Computed values

unsupported (111) nanosheet comprising 5 cationic layers of orthorhombic Pca21-Hf0.5Zr0.5O2, polarization along c, alternating Hf/Zr cation planes, biaxially strained by -1.5%, bare surfaces by r²SCAN on r²SCAN+rVV10 geometries (remark: not checked against measurements; it may have no barrier to the lower form; only metastable) -> vacuum level on the side the polarization points toward minus that on the opposite side -2.16 eV